Calculations on IrOs$_4$Nb$_2$Ta (P2/m) (ion: Os, by: vacancy, directions: 1) with a learned potential (on structures that it relaxed and DFT didn't) yield an Os vacancy migration barrier from a machine-learned potential of 2.55 eV.